DFT results

[Cu(HSO4)(H2O)3](aq), distorted seesaw, singlet, ligand bound by 1 sulfuryl O, protonated at sulfuryl O; ligand, in any protonation state: sulfate by ωB97M-V/SMD//B3LYP-D4 with no outer waters => E_HOMO -8.599 eV, lowest virtual orbital energy εL (possibly a diffuse state) 0.476 eV, continuum solvation energy -191.7 kJ/mol, dipole moment 17.60 D
aqueous [ZnI(H2O)5]⁺, octahedral, singlet by ωB97M-V/SMD//B3LYP-D4 with no outer waters => E_HOMO -8.876 eV, lowest virtual orbital energy εL (possibly a diffuse state) 0.388 eV, continuum solvation energy -348.8 kJ/mol, total dipole moment (COM origin) 15.67 D
In(C2H6O2)(H2O)5³⁺ (aq), octahedral, singlet, ligand bound by 1 alcohol OH, protonated at alcohol O and coordinated alcohol O; ligand, in any protonation state: ethylene glycol by ωB97M-V/SMD//B3LYP-D4 with no outer waters => E_HOMO -11.266 eV, lowest virtual orbital energy εL (possibly a diffuse state) -0.164 eV, continuum solvation energy -1829.7 kJ/mol, total dipole moment (COM origin) 0.76 D
[TiO(C7H3NO4)(H2O)3](aq), pentagonal bipyramidal, singlet, ligand bound by 2 carboxyl O and 1 ring N; ligand, in any protonation state: dipicolinate by ωB97M-V/SMD//B3LYP-D4 with no outer waters => E_HOMO -10.198 eV, lowest virtual orbital energy εL (possibly a diffuse state) -0.113 eV, continuum solvation energy -201.7 kJ/mol, dipole moment 11.33 D
aqueous [Ni(C5H7O2)(OH)(H2O)3], octahedral, triplet, ligand bound by 2 carbonyl O; ligand, in any protonation state: acetylacetonate by ωB97M-V/SMD//B3LYP-D4 with no outer waters => E_HOMO -8.591 eV, lowest virtual orbital energy εL (possibly a diffuse state) 0.668 eV, continuum solvation energy -105.5 kJ/mol, dipole moment 4.14 D
Mo(NO3)(H2O)5²⁺ (aq), octahedral, quartet, ligand bound by 1 O; ligand, in any protonation state: nitrate by ωB97M-V/SMD//B3LYP-D4 with no outer waters => E_HOMO -9.403 eV, lowest virtual orbital energy εL (possibly a diffuse state) -0.063 eV, continuum solvation energy -1052.0 kJ/mol, total dipole moment (COM origin) 22.25 D
[Ni(H2PO4)2(H2O)4](aq), octahedral, triplet, ligand bound by 2 phosphoryl O, protonated at phosphoryl O ×4; ligand, in any protonation state: phosphate by ωB97M-V/SMD//B3LYP-D4 with no outer waters => E_HOMO -10.406 eV, lowest virtual orbital energy εL (possibly a diffuse state) 0.545 eV, continuum solvation energy -195.2 kJ/mol, dipole moment 15.57 D
Al(C2O4)3³⁻ ion in water solution, octahedral, singlet, ligand bound by 6 carboxyl O; ligand, in any protonation state: oxalate by ωB97M-V/SMD//B3LYP-D4 with no outer waters => E_HOMO -9.835 eV, lowest virtual orbital energy εL (possibly a diffuse state) 0.960 eV, continuum solvation energy -1408.5 kJ/mol, total dipole moment (COM origin) 0.04 D
[Fe(CN)2(H2O)4](aq), octahedral, quintet, ligand bound by 2 C; ligand, in any protonation state: cyanide by ωB97M-V/SMD//B3LYP-D4 with no outer waters => E_HOMO -8.646 eV, lowest virtual orbital energy εL (possibly a diffuse state) 0.676 eV, continuum solvation energy -161.3 kJ/mol, dipole moment 3.47 D
aqueous-phase [VO2Cl2]−, tetrahedral, singlet by ωB97M-V/SMD//B3LYP-D4 with no outer waters => E_HOMO -10.588 eV, lowest virtual orbital energy εL (possibly a diffuse state) -0.401 eV, continuum solvation energy -208.0 kJ/mol, total dipole moment (COM origin) 2.31 D
aqueous [Zn(SO4)2(H2O)4]²⁻, octahedral, singlet, ligand bound by 2 sulfuryl O; ligand, in any protonation state: sulfate by ωB97M-V/SMD//B3LYP-D4 with no outer waters => E_HOMO -9.779 eV, lowest virtual orbital energy εL (possibly a diffuse state) 0.729 eV, continuum solvation energy -796.3 kJ/mol, total dipole moment (COM origin) 0.03 D
Ru(C2H8N2)(OH)(H2O)3²⁺ (aq), octahedral, doublet, ligand bound by 2 amine N; ligand, in any protonation state: ethylenediamine by ωB97M-V/SMD//B3LYP-D4 with no outer waters => E_HOMO -9.401 eV, lowest virtual orbital energy εL (possibly a diffuse state) -0.537 eV, continuum solvation energy -890.5 kJ/mol, total dipole moment (COM origin) 6.98 D
molecule of C5H8O2 in an aqueous environment, singlet, protonated at C; ligand, in any protonation state: acetylacetonate by ωB97M-V/SMD//B3LYP-D4 with no outer waters => E_HOMO -9.901 eV, lowest virtual orbital energy εL (possibly a diffuse state) 1.082 eV, continuum solvation energy -44.2 kJ/mol, dipole moment 7.40 D
[Co(C4H5NO4)(H2O)3](aq), octahedral, quartet, ligand bound by 1 amine N and 2 carboxyl O; ligand, in any protonation state: iminodiacetate by ωB97M-V/SMD//B3LYP-D4 with no outer waters => E_HOMO -9.270 eV, lowest virtual orbital energy εL (possibly a diffuse state) 0.577 eV, continuum solvation energy -298.3 kJ/mol, dipole moment 24.20 D
aqueous [CdF(OH)(H2O)3], distorted trigonal bipyramidal, singlet by ωB97M-V/SMD//B3LYP-D4 with no outer waters (remark: a structure keeps a stray imaginary mode) => E_HOMO -10.113 eV, lowest virtual orbital energy εL (possibly a diffuse state) 0.453 eV, continuum solvation energy -200.4 kJ/mol, dipole moment 11.20 D
[Co(HO2)(H2O2)(O2)(H2O)3](aq), octahedral, quintet, ligand bound by 2 O and 1 OH, protonated at O ×2 and coordinated O; ligand, in any protonation state: peroxide by ωB97M-V/SMD//B3LYP-D4 with no outer waters (remark: a ligand is largely a radical, so the oxidation state is only formal) => E_HOMO -8.727 eV, lowest virtual orbital energy εL (possibly a diffuse state) 0.123 eV, continuum solvation energy -184.2 kJ/mol, dipole moment 12.41 D
Pd(NH3)2(H2O)2²⁺ (aq), square planar, singlet by ωB97M-V/SMD//B3LYP-D4 with no outer waters => E_HOMO -10.513 eV, lowest virtual orbital energy εL (possibly a diffuse state) -0.281 eV, continuum solvation energy -919.3 kJ/mol, total dipole moment (COM origin) 1.99 D
aqueous [TiO(C6H4O2)(OH)2]²⁻ ion, distorted square pyramidal, singlet, ligand bound by 2 phenolic O; ligand, in any protonation state: catecholate by ωB97M-V/SMD//B3LYP-D4 with no outer waters => E_HOMO -7.227 eV, lowest virtual orbital energy εL (possibly a diffuse state) 0.917 eV, continuum solvation energy -829.6 kJ/mol, total dipole moment (COM origin) 13.08 D
[Cu(C2H4NO2)(OH)(H2O)2](aq), square pyramidal, doublet, ligand bound by 1 amine N and 1 carboxyl O; ligand, in any protonation state: glycinate by ωB97M-V/SMD//B3LYP-D4 with no outer waters => E_HOMO -9.479 eV, lowest virtual orbital energy εL (possibly a diffuse state) 0.075 eV, continuum solvation energy -158.2 kJ/mol, dipole moment 6.75 D
aqueous [MoO2F4]³⁻, distorted octahedral, doublet by ωB97M-V/SMD//B3LYP-D4 with no outer waters => E_HOMO -6.597 eV, lowest virtual orbital energy εL (possibly a diffuse state) 1.148 eV, continuum solvation energy -1918.1 kJ/mol, total dipole moment (COM origin) 0.53 D
aqueous [Co(C6H4NO2)(H2O)4]⁺ ion, octahedral, quartet, ligand bound by 1 carboxyl O and 1 ring N; ligand, in any protonation state: picolinate by ωB97M-V/SMD//B3LYP-D4 with no outer waters => E_HOMO -9.751 eV, lowest virtual orbital energy εL (possibly a diffuse state) 0.282 eV, continuum solvation energy -411.4 kJ/mol, total dipole moment (COM origin) 19.97 D
[Hf(NO2)(OH)3(H2O)2](aq), distorted octahedral, singlet, ligand bound by 1 O; ligand, in any protonation state: nitrite by ωB97M-V/SMD//B3LYP-D4 with no outer waters => E_HOMO -9.808 eV, lowest virtual orbital energy εL (possibly a diffuse state) 0.693 eV, continuum solvation energy -157.3 kJ/mol, dipole moment 8.85 D
aqueous [Hf(HO2)2(OH)2(H2O)2], distorted pentagonal bipyramidal, singlet, ligand bound by 2 O and 1 OH, protonated at O and coordinated O; ligand, in any protonation state: peroxide by ωB97M-V/SMD//B3LYP-D4 with no outer waters => E_HOMO -9.862 eV, lowest virtual orbital energy εL (possibly a diffuse state) 0.639 eV, continuum solvation energy -231.8 kJ/mol, dipole moment 16.45 D